LiBa2PtO6 (space group Fm-3m), Co replacing Pt (CoPt), 1/4 substitution / PBEsol / electronic DOS in a window of about ±0.4 eV centered on the Fermi energy: 0.735 states/eV per atom / spin polarization near the Fermi level: -18.17 % / net spin magnetic moment per cell: 2.599 μB / highest spin magnetic moment among all atomic sites: 1.544 μB
TaNbC2 (space group R-3m), neutral C vacancy (next to 6 Nb), 32-atom cell / PBEsol / electronic DOS in a window of about ±0.4 eV centered on the Fermi energy: 0.348 states/eV per atom
Hf4SiN3 (space group P63/mmc) / HSE06 (remark: doubtful: the k-mesh, or the interpolation on it, may be too coarse) / electronic DOS in a window of about ±0.4 eV centered on the Fermi energy: 0.312 states/eV per atom
Y5Ge3 (space group Fmmm), neutral Ge vacancy defect (VGe) (9-fold site), supercell size: 32 atoms / r2SCAN+SOC / electronic DOS in a window of about ±0.4 eV centered on the Fermi energy: 0.937 states/eV per atom
Ti5Ge2Sb (space group I4/mcm), neutral Ge vacancy defect (VGe), supercell size: 32 atoms / LDA / electronic DOS in a window of about ±0.4 eV centered on the Fermi energy: 1.098 states/eV per atom
Ag2Pt3Cu3 (space group R-3m) / BEEF-vdW / electronic DOS in a window of about ±0.4 eV centered on the Fermi energy: 0.454 states/eV per atom / mixing energy relative to Pt5Cu3 and Ag5Cu3 in the R-3m structure: 17.82 meV atom⁻¹
Ta6Ru7 (space group R-3m) / PBEsol / electronic DOS in a window of about ±0.4 eV centered on the Fermi energy: 1.125 states/eV per atom
Ti3VC2 (space group P63/mmc), neutral vanadium-on-Ti antisite (6-fold site), supercell size: 48 atoms / r2SCAN+rVV10 (remark: doubtful: the cells may differ in a second way, such as a distortion that only some of them made, so their differences needn't come from the stated change) / electronic DOS in a window of about ±0.4 eV centered on the Fermi energy: 0.647 states/eV per atom
Ba2CuZn3Sn4 (space group P-4m2), neutral He interstitial, 30-atom cell / r2SCAN+SOC / electronic DOS in a window of about ±0.4 eV centered on the Fermi energy: 0.302 states/eV per atom
La2Pt3NiAl4 (space group P-4m2), neutral Pt vacancy defect (VPt) (5-fold site), supercell size: 30 atoms / PBEsol / electronic DOS in a window of about ±0.4 eV centered on the Fermi energy: 0.741 states/eV per atom
TaMo3Se7Te (space group P1), As replacing Se (AsSe) (site 1 of 7), 1/14 substitution / GAM / electronic DOS in a window of about ±0.4 eV centered on the Fermi energy: 0.476 states/eV per atom
TaMn3Ni12 (space group P4/mmm), Fe replacing Ni (FeNi) (site 3 of 5), doped with 8.33% iron / r²SCAN / electronic DOS in a window of about ±0.4 eV centered on the Fermi energy: 0.608 states/eV per atom / spin polarization near the Fermi level: -26.18 % / net spin magnetic moment per cell: 17.99 μB / highest spin magnetic moment among all atomic sites: 3.678 μB